When polar orthorhombic (Pca21) ZrO2 with Mg on 3.12% of the cation sites and W on 3.12% of the cation sites (stress-free, one quasi-random Zr30MgWO64 cell, uniform polarization reversal with the polar and spacer layers swapping roles) is calculated with r²SCAN (remark: not checked against measurements), the energy of the reversed state relative to the start, with the dopants left in place is -1.6 meV per formula unit and the spontaneous polarization (half the charge switched along c) is 49.9 μC/cm².